DFT results

PtRhVW (Pmmm), substitutional Cu impurity at the Pt site (Cu_Pt), 1 out of 8 | DFT-PBEsol | D(E) averaged from about 0.4 eV below to about 0.4 eV above EF 0.670 states/eV per atom
Cu5Si (Cm) | DFT-PBEsol | D(E) averaged from about 0.4 eV below to about 0.4 eV above EF 0.304 states/eV per atom